r2SCAN+rVV10 gives the band of the Si-O stretch of OH bonded to Si (mixed with the bend of OH bonded to Si; motion of the slab's own bonds; the lower in wavenumber of 2 such; one mode per cell) at the reacting site before the step O-H* + (O)2MoCl3* → (O)3MoCl2* + HCl (earlier: MoCl5 binds at O-H and loses Cl as HCl, then the grafted group loses Cl as HCl to another O-H) on a-SiO2 with 4.1 surface OH sites per nm² (simulation cell of 1.5 nm²) (remark: one small patch, and a learned potential made the glass) an average bond length for the stretching mode of 1.630 Å.

rev-vdW-DF2 gives the band of the Si-H stretch of SiH bonded to Ge and two Si (one mode per cell) at the reacting site after the step AsH3(g) → AsH2* + H* (at two bonded surface atoms (bare Ge and bare Ge)) on Si(110) covered with hydrogen except at the reacting site (simulation cell of 1.3 nm²) (remark: the product may have lower forms) an average bond length for the stretching mode of 1.507 Å.

r2SCAN+rVV10 predicts that the band of the symmetric N-H stretch of hydrogen-bonded NH2 bonded to Si (one mode per cell) at the reacting site after the step N-H* + HfCl4 → N-HfCl3* + HCl on amorphous Si3N4 surface terminated with 4.3 NH2 and 4.3 NH groups per nm² (simulation cell of 1.2 nm²) (remark: one small patch, and a learned potential made the glass; the product may have lower forms) has an average bond length for the stretching mode of 1.010 Å, a longitudinal Cartesian force constant between the bonded atoms of 41.6 eV/Å² and a hydrogen-bonded H···Cl separation of 2.31 Å.

r2SCAN+rVV10 gives the band of the antisymmetric C-H stretch of CH3 bonded to C (mixed with the antisymmetric C-H stretch of CH2 bonded to C and Zn; 3 modes per cell) at the reacting site before the step O-H* + O-ZnEt* → (O)2Zn* + C2H6 (earlier: ZnEt2 binds at O-H and loses Et as C2H6) on a-InGaZnO4 with 6.9 surface OH sites per nm² (simulation cell of 1.2 nm²) (remark: one small patch, and a learned potential made the glass) an average bond length for the stretching mode of 1.095 Å, a longitudinal Cartesian force constant between the bonded atoms of 29.1 eV/Å² and a participation of the named motion in the band of 65 %.

DFT (PBEsol) gives the band of the Ti-Cl stretch of Cl bonded to Ti (mixed with the antisymmetric Hf-O stretch of O bonded to three Hf and Ti; antisymmetric Hf-O stretch of OH bonded to two Hf; one mode per cell) at the reacting site after the step O-H* + TiCl4 → O-TiCl3* + HCl on hydroxylated (-111) surface of monoclinic HfO2 with 2.3 terminal OH/nm² and 2.3 bridging OH/nm² (simulation cell of 1.3 nm²) (remark: the product may have lower forms) an average bond length for the stretching mode of 2.231 Å.

DFT (PBEsol) gives the band of the C-N stretch of NH bonded to C and two Mo (mixed with the bend of CH bonded to two C and two Mo; one mode per cell) at the reacting site after the step aniline → NHPh* + H* (aniline dissociates at a bond to H) on bare Mo(110) (1.1 nm² cell) (remark: the product may have lower forms) an average bond length for the stretching mode of 1.408 Å.